DFT results

crystal  symmetry  functional  remark  ΔHf [eV atom⁻¹]
MoCo₃Si₅  #156  r²SCAN+rVV10  -  -0.36
YTi2Ir2  I4/mmm  r²SCAN  -  -0.92
Fe₂Pt₂Cu₅Ni  #6  GGA-PBEsol  -  0.02
Cs₂TaBrCl₃I₂  #42  MACE-MPA-0 (machine-learned potential)  -  -1.54
Y5Pt4  C2/m  PET-OMAD-S (machine-learned potential)  -  -1.07
Ti₃CrRu₄  #123  r²SCAN  -  -0.58
Ti₂VC  #194  PET-OMat-S (machine-learned potential)  -  -0.33
Ti₄GeSi  #124  optB86b-vdW  doubtful: it includes the strain energy of another functional's geometry  -0.62